Within r2SCAN, the (2-1-13) face of Hf2Te3 in R-3, no. 148 is found to have a surface energy of 0.58 J/m².